| Formula | Symmetry | System | Theory | Remark | Result |
|---|---|---|---|---|---|
| AgInSnS4 | I-4 | - | PET-OMat-S (machine-learned potential) | - | volume 26.4 Å³ per atom |
| AgGaGeSe4 | I-4 | ε = +2.4% along [100], all other strain components zero | PBEsol | without LO-TO splitting | highest zone-center phonon frequency 268 cm⁻¹ |
| Ni3SnN | Pm-3m | - | optB88-vdW | - | theoretical band gap 0.00 eV |
| SnGe6C | Pm | - | HSE06 | - | density of states within about 0.4 eV of the Fermi level 0.097 states/eV per atom; highest zone-centre vibration of the computed cell 632.5 cm⁻¹ |
| SrPbHf2O6 | Imm2 | lattice parameters set to BaPbHf2O6 values | HSE06 | - | mean distance to the nearest neighbour 2.171 Å; mean distance from the Sr site to its 12 nearest neighbours 2.953 Å |
| K2MgC2O6 | R-3m | - | PBEsol | without LO-TO splitting | highest zone-center phonon frequency 1433 cm⁻¹ |
| W2SiGe | Pmmm | - | HSE06 | - | density of states within about 0.2 eV of the Fermi level 0.564 states/eV per atom; mean Fermi velocity 7.033 10⁵ m/s; shear modulus (Hill average) 77.61 GPa; Young's modulus (Hill average) 208.9 GPa; Poisson's ratio (Hill average) 0.346; longitudinal speed of sound in a polycrystal 5.022 km/s |
| MgZrO3 | R3c | - | LDA | - | volume 11.1 Å³ per atom |
| TaVIr2O8 | Immm | -1% (001) biaxial strain | PBEsol | - | volume 10.5 Å³ per atom |
| HfPbSe3Te | P3m1 | - | LDA | - | formation energy -0.54 eV per atom |
| SrIr3B2 | P6/mmm | lattice parameters set to BaIr3B2 values | HSE06 | - | theoretical band gap 0.00 eV |
| Sc3Ir2Ag | Cmmm | lattice parameters set to Sc3Ir2Cu values | PBEsol | - | electron-phonon coupling constant λ 0.248; electrons' mean free path at 300 K 11.61 nm |